Computed values

Crystal  Symmetry  System  Method  Electron work function [eV]
MgPd4  Cmmm, no. 65  (151) surface plane  DFT-r2SCAN  4.72
ScHfSi  P4/nmm, no. 129  (001) surface plane  DFT-r2SCAN  3.20
ThOsAlH2  P63/mmc, no. 194  (10-12) surface plane  DFT-r2SCAN  3.80
La5CSb3  P63/mcm, no. 193  (21-30) surface plane  DFT-r2SCAN  3.49